DFT results

CoGe2 (space group I4/mmm, no. 139) by DFT (PBEsol) => formation energy per atom 0.11 eV/atom
AuIn2Ni3 (space group P6/mmm, no. 191) by RPA@r²SCAN => formation energy per atom -0.02 eV/atom
S6Ti3V (space group R-3, no. 148) by mBEEF (remark: doubtful: it includes the strain energy of another functional's geometry) => formation energy per atom -1.42 eV/atom
Al3Ru5 (space group Cmmm, no. 65) by DFT (PBEsol) => formation energy per atom -0.35 eV/atom
TiMoS2Te2 (space group P3m1) by rev-vdW-DF2 => formation energy per atom -0.77 eV/atom
Cu5Al6 (space group Immm) by BEEF-vdW => formation energy per atom -0.13 eV/atom
Bi2Cs2Lu2S (space group I4/mmm, no. 139) by PET-OMat-S (machine-learned potential) => formation energy per atom -0.98 eV/atom
Nb4MoGe3 (space group I4/mcm) by optPBE-vdW => formation energy per atom -0.40 eV/atom
PbMg2SeTe2 (space group P3m1) by SevenNet-0 (machine-learned potential) => formation energy per atom -0.78 eV/atom
C4H12F4O2Se2Sn2 (space group P-1, no. 2) by rVV10 => formation energy per atom -0.75 eV/atom
La3Mg3NiPt2 (space group P-62m, no. 189) by PET-OMat-S (machine-learned potential) => formation energy per atom -0.70 eV/atom
V2NiRh (space group Cmcm) by DFT (PBEsol) => formation energy per atom -0.25 eV/atom